attack of aqueous F⁻, accompanied by NH4⁺, that breaks the Si–Si bond of the Si cluster model Si(OH)3-SiH3, associative mechanism, 3 additional explicit waters, preformed etchant complex at 1 mol/L
functional: LC-ωPBE-D3(BJ)/SMD//B3LYP-D4
remark: this method missed its lab check
Gibbs energy of the product complex relative to the separated reactants (25 °C): -77.5 kJ/mol